Simulation summary

Calculations on a C atom (in C2H5O; bonded to 2 H, O and C) of reacted Si(OEt)4 (split into C6H15O3Si (on O) and C2H5O (on Si)) on amorphous SiO<sub>2</sub> after drying, with 1.4 free OH/nm² and exposed, strained Si centers (coverage 0.69 per nm²) with HSE06 ΔSCF on r2SCAN+rVV10 geometries (remark: not checked against measurements; one small patch, and a learned potential made the glass; the surface is metastable, as it has a lower form; other products may be lower) yield a core-level C 1s binding-energy shift (relative to C bonded to 2 H, O and C in gaseous Si(OEt)4) of 0.24 eV.